Simulation summary

Q: What does harmonic transition-state theory on optB88-vdW//rev-vdW-DF2 give for the Ru(CO)$_{4}$* + O* → Ru(CO)$_{3}$* + CO$_{2}$* step on the (0001) surface of Ru (remark: the same calculation in rev-vdW-DF2 missed its lab check on barriers; only an estimate, as no saddle converged)?
A: The log10 k$_{fwd}$ (s⁻¹ per site, unit coverages) at 200 °C is -4.2, the log10 k$_{fwd}$ (s⁻¹ per site, unit coverages) at 300 °C is -1.1, the log10 k$_{fwd}$ (s⁻¹ per site, unit coverages) at 400 °C is 1.1 and the base-10 logarithm of the per-site reverse rate constant in s⁻¹ at 300 °C and unit coverages is 6.6.

Task: estimate the harmonic transition-state theory on optB88-vdW//rev-vdW-DF2 result for the surface reaction CCHCHCHCC_ads → CCCHCHCC_ads + H_ads on single-crystal Mo(321) (remark: the same calculation in rev-vdW-DF2 missed its lab check on barriers).
Answer: log10 k$_{f}$(200 °C) in s⁻¹ 4.4, log10 k$_{f}$(300 °C) in s⁻¹ 5.9, log10 k$_{f}$(400 °C) in s⁻¹ 7.1 and base-10 logarithm of the per-site reverse rate constant in s⁻¹ at 300 °C and unit coverages 2.9

Task: estimate the harmonic transition-state theory on r2SCAN+rVV10//rev-vdW-DF2 result for the surface reaction CH$_{3}$CH(CH$_{2}$)OH_ads → CH$_{3}$C(CH$_{2}$)OH_ads + H_ads on single-crystal Rh(111) (remark: the same calculation in rev-vdW-DF2 missed its lab check on barriers; the slab's lower magnetic state isn't used).
Answer: log10 k$_{f}$(200 °C) in s⁻¹ 9.7, log10 k$_{f}$(300 °C) in s⁻¹ 10.4, log10 k$_{f}$(400 °C) in s⁻¹ 10.8 and base-10 logarithm of the per-site reverse rate constant in s⁻¹ at 300 °C and unit coverages 5.7

Q: What does harmonic transition-state theory on RPBE//rev-vdW-DF2 give for the CH$_{3}$C(O)CC(CH)O* + O* → CH$_{2}$C(O)CC(CH)O* + OH* step on the (211) surface of Ir?
A: The log10 k$_{fwd}$ (s⁻¹ per site, unit coverages) at 200 °C is -0.3, the log10 k$_{fwd}$ (s⁻¹ per site, unit coverages) at 300 °C is 2.0, the log10 k$_{fwd}$ (s⁻¹ per site, unit coverages) at 400 °C is 3.6 and the base-10 logarithm of the per-site reverse rate constant in s⁻¹ at 300 °C and unit coverages is 1.4.